Simulation summary

| crystal | space group | case | functional | remark | formation energy per atom [eV per atom] |
|---|---|---|---|---|---|
| tetragonal Pd₄W | I4/m | - | PET-OMAD-S (machine-learned potential) | - | -0.16 |
| tetragonal CuLiRu₂Sc₄ | P4/mmm | 1 + 1 superlattice | DFT-HSE06 | - | -0.48 |
| trigonal ordered Hf₀.₅Zr₀.₅NiCuAl | P3̄m1 | 2 + 2 superlattice | PET-OMat-S (machine-learned potential) | - | -0.50 |
| tetragonal TaSbRh₆ | P4/mmm | 2 + 2 superlattice | DFT-HSE06 | - | -0.65 |
| Hf2Ru2SiGe | P-6m2 | 1 + 1 superlattice | MS-B86bl | - | -0.65 |
| tetragonal InMn₃Cr₂ | P4/mmm | - | RPA@r2SCAN | - | 0.11 |
| monoclinic Cu₄AgCo | C2/m | 2 + 2 superlattice | DFT-HSE06 | doubtful: it includes the strain energy of another functional's geometry | 0.12 |
| PdAgAuSe | C2/m | 2 + 2 superlattice | DFT-r2SCAN | - | -0.07 |